When Al4Sb3As in No. 38 (-0.8% biaxial strain in the (001) plane) is calculated with PBE, the energy relative to the unstrained cell is 1.004 meV/atom and the mean in-plane stress, positive in tension is -0.690 GPa.

We ran r²SCAN on Zn2SSe in Pmn21 and found that its volume is 21 Å³/atom.

When Zr3Mn8Si in No. 156 is calculated with PBEsol, the lattice constant a is 4.777 Å, the lattice constant c is 7.930 Å, the density is 7.855 g/cm³, the mean distance to the nearest neighbour is 2.474 Å, the shortest distance from Zr to its first shell of neighbours is 2.731 Å and the longest distance from Zr to its first shell of neighbours is 3.009 Å.

We ran PET-OMat-S (machine-learned potential) on ZrNb2MoN4 in No. 10 and found that its bulk modulus is 279 GPa.

We ran optB88-vdW on Mg2ZnO3 in No. 164 (+1% biaxial strain in the (11-20) plane) and found that its hole mass (harmonic mean over directions) is 1.129 m_e, its energy relative to the unstrained cell is 2.258 meV/atom and its mean in-plane stress, positive in tension is 3.658 GPa.

We ran PBE on a 2D sheet of WMoS4 (+2% biaxial strain in its plane) and found that its energy relative to the unstrained cell is 11.47 meV/atom and its mean in-plane stress, positive in tension is 3.139 N/m.

We ran PBE on a 2D sheet of TaInPBr (remark: doubtful) and found that its work function is 3.7 eV.

When Sr2AgAuP2 in No. 187 is calculated with r²SCAN (remark: doubtful), the density of states within about 0.2 eV of the Fermi level is 0.019 states/eV per atom.

We ran PBE on Rb3NbSe4 in No. 121 (at 1.5 GPa) and found that its lattice constant a is 7.210 Å, its lattice constant c is 13.13 Å, its density is 3.236 g/cm³, its mean distance to the nearest neighbour is 2.737 Å, its shortest distance from Rb to its first shell of neighbours is 3.253 Å and its longest distance from Rb to its first shell of neighbours is 3.380 Å.

When SnSi5C2Ge4 in No. 6 (-1% biaxial strain in the (001) plane) is calculated with PBEsol, the volume is 17 Å³/atom.

When Ga3P2As in No. 156 is calculated with PET-OMat-S (machine-learned potential), the elastic constant C44 is 40.64 GPa.

When La2NiSnO6 in P21/c (+0.5% biaxial strain in the (001) plane) is calculated with r²SCANh, the largest spin moment on one atom is 1.711 μB.